DFT results

Task: estimate the r2SCAN result for an additional Sr atom in porous low-k organosilicate (SiCOH) containing two CH3 groups for every three Si (charge 0, mean over cells' lowest sites) (remark: not checked against measurements; the glass is a bond-switching model).
Answer: solution energy relative to bulk Sr 0.07 eV and solution energy relative to a free Sr atom -1.75 eV

Task: estimate the r2SCAN result for Sn on V's site in V2N [P-31m] (remark: not checked against measurements).
Answer: Sn impurity formation energy, referenced to bulk Sn and bulk V 4.44 eV

Task: estimate the HSE06 on r²SCAN geometries result for an extra Ga atom in hydrogenated amorphous silicon carbonitride (SiCN:H) with 21% H (charge +3, Fermi level at mid-gap, mean over cells' lowest sites) (remark: not checked against measurements; the glass is a bond-switching model; the guest binds to a flaw of the glass in some cells; the glass settled further in some cells).
Answer: solution energy relative to a free Ga atom 0.45 eV

Q: What does rev-vdW-DF2 on r²SCAN+rVV10 geometries give for one CO2 molecule in non-crystalline GeSe2 (at one cell's lowest site, centred 2.96 Å from the nearest atom of the undisturbed glass, closest contact O to Se 3.05 Å) (remark: not checked against measurements; a learned potential made the glass)?
A: The insertion energy (from the gas phase, negative when bound) is -0.18 eV.

Q: What does RPBE on r²SCAN geometries give for an extra Na atom in amorphous Ru50Ti50 (relaxed from the largest voids, mean over sites) (remark: not checked against measurements; a learned potential made the glass)?
A: The solution energy relative to bulk Na is 2.67 eV and the transition-state solution energy for the easiest hop, relative to bulk sodium is 3.36 eV.

Task: estimate the PBEsol on r²SCAN geometries result for an extra Sb atom in amorphous sp²-bonded BN (charge -1, Fermi level at mid-gap, mean over cells' lowest sites) (remark: not checked against measurements; the glass is a bond-switching model; the guest binds to a flaw of the glass in some cells; an electronic state is unsure; the glass settled further in some cells).
Answer: solution energy relative to bulk Sb 1.23 eV and solution energy relative to a free Sb atom -1.87 eV

Task: estimate the optB86b-vdW on r²SCAN geometries result for a gallium dopant on a carbon site in WC (tungsten carbide) [P-6m2, #187] (rich limits set by the pure elements or spontaneous vacancies, ignoring other compounds) (remark: not checked against measurements).
Answer: solution energy of Ga under W-rich conditions, relative to bulk Ga 5.33 eV and solution energy of Ga under C-rich conditions, relative to bulk Ga 5.82 eV

Q: What does RPBE on r²SCAN geometries give for a lanthanum dopant on a molybdenum site in intermetallic Mo3Al [Pm-3n, #223] (rich limits set by the pure elements or spontaneous vacancies, ignoring other compounds) (remark: not checked against measurements)?
A: The solution energy of La under Mo-rich conditions, relative to bulk La is 3.75 eV and the solution energy of La under Al-rich conditions, relative to bulk La is 3.45 eV.

Task: estimate the optB86b-vdW on r²SCAN geometries result for a beryllium dopant on a molybdenum site in Mo2C (molybdenum carbide) [Pbcn, #60] (remark: not checked against measurements).
Answer: Be impurity formation energy, referenced to bulk Be and bulk Mo 1.29 eV

Task: estimate the optB86b-vdW on r²SCAN geometries result for a substitutional lithium impurity in Al [Fm-3m, #225] (remark: not checked against measurements).
Answer: solution energy of Li relative to bulk Li -0.45 eV

Q: What does PBEsol on r²SCAN geometries give for interstitially incorporated Mo in amorphous HfAl2O5 (charge +4, Fermi level at mid-gap, mean over cells' lowest sites) (remark: not checked against measurements; a learned potential made the glass; the glass settled further in some cells; this method may prefer other sites)?
A: The solution energy relative to bulk Mo is 2.78 eV.

Q: What does r2SCAN give for a rhenium dopant on a molybdenum site in MoSi2 (molybdenum silicide) [I4/mmm, #139] (rich limits set by the pure elements or spontaneous vacancies, ignoring other compounds) (remark: not checked against measurements; may not be converged with the cell's size)?
A: The solution energy of Re under Mo-rich conditions, relative to bulk Re is 0.28 eV and the solution energy of Re under Si-rich conditions, relative to bulk Re is -1.14 eV.

Task: estimate the RPBE on r²SCAN geometries result for a rhodium dopant on a titanium site in TiSi (titanium silicide) [Pnma, #62] (rich limits set by the pure elements or spontaneous vacancies, ignoring other compounds) (remark: not checked against measurements).
Answer: solution energy of Rh under Ti-rich conditions, relative to bulk Rh 1.24 eV and solution energy of Rh under Si-rich conditions, relative to bulk Rh -0.24 eV

Q: What does PBEsol on r²SCAN geometries give for a palladium dopant on a niobium site in Nb4N3 (niobium nitride) [I4/mmm, #139] (the lowest of the inequivalent sites, rich limits set by the pure elements or spontaneous vacancies, ignoring other compounds) (remark: not checked against measurements)?
A: The solution energy of Pd under Nb-rich conditions, relative to bulk Pd is 2.84 eV and the solution energy of Pd under N-rich conditions, relative to bulk Pd is 0.80 eV.

Q: What does rev-vdW-DF2 on r²SCAN+rVV10 geometries give for one triplet O2 molecule in non-crystalline Hf2Si2O5N2 (at one cell's lowest site, centred 2.63 Å from the nearest atom of the undisturbed glass, closest contact O to O 2.66 Å) (remark: not checked against measurements; a learned potential made the glass; the search can miss sites where the gas takes an electron or reacts)?
A: The insertion energy (from the gas phase, negative when bound) is 0.06 eV.

Task: estimate the RPBE on r²SCAN geometries result for indium in an interstitial position in Ni3Si (nickel silicide) [Pm-3m, #221] (remark: not checked against measurements; a lower, disordered structure isn't counted; it pushes an atom of Ni off its site).
Answer: solution energy of In relative to bulk In 4.63 eV

Task: estimate the r2SCAN result for interstitially incorporated Bi in amorphous La2O3 (charge 0, mean over cells' lowest sites) (remark: not checked against measurements; a learned potential made the glass; the glass settled further in some cells).
Answer: solution energy relative to bulk Bi 0.68 eV and solution energy relative to a free Bi atom -1.60 eV

Task: estimate the PBEsol on r²SCAN geometries result for a manganese dopant on a titanium site in intermetallic RuTi [Pm-3m, #221] (remark: not checked against measurements; may not be converged with the cell's size).
Answer: Mn impurity formation energy, referenced to bulk Mn and bulk Ti 1.76 eV

Q: What does r2SCAN give for Hf on Mo's site in Mo3Si [Pm-3n] (remark: not checked against measurements)?
A: The Hf impurity formation energy, referenced to bulk Hf and bulk Mo is -0.13 eV.

Q: What does r2SCAN give for an indium dopant on a boron site in TaB2 (tantalum boride) [P6/mmm, #191] (remark: not checked against measurements; the ideal crystal is unstable in this method)?
A: The In impurity formation energy, referenced to bulk In and bulk B is 8.16 eV.

Q: What does r²SCAN on r²SCAN+rVV10 geometries give for one N2 molecule in non-crystalline Nb2O5 (at one cell's lowest site, centred 2.77 Å from the nearest atom of the undisturbed glass, closest contact N to O 2.78 Å) (remark: not checked against measurements; a learned potential made the glass)?
A: The insertion energy (from the gas phase, negative when bound) is 0.05 eV.

Q: What does DD-PBE0 on r²SCAN geometries give for an extra Ir atom in amorphous Hf2Si2O5N2 (charge +2, Fermi level at mid-gap, mean over cells' lowest sites) (remark: not checked against measurements; a learned potential made the glass)?
A: The solution energy relative to a free Ir atom is -2.90 eV.

Task: estimate the optB86b-vdW on r²SCAN geometries result for a vanadium dopant on a tantalum site in TaN (tantalum nitride) [P-62m, #189] (the lowest of the inequivalent sites) (remark: not checked against measurements; may not be converged with the cell's size).
Answer: V impurity formation energy, referenced to bulk V and bulk Ta 0.41 eV

Q: What does DD-PBE0 on r²SCAN geometries give for one Ni interstitial in carbon-doped oxide (SiCOH) with a methyl-to-Si ratio of 1/3 (charge +2, Fermi level at mid-gap, mean over cells' lowest sites) (remark: not checked against measurements; the glass is a bond-switching model)?
A: The solution energy relative to a free Ni atom is -0.76 eV.